hexagonal Ce3AlCrS7 (space group P63, #173) / r2SCAN / fractional change in magnetic moment per fractional change in volume: 0.08 / bulk modulus B: 55.6 GPa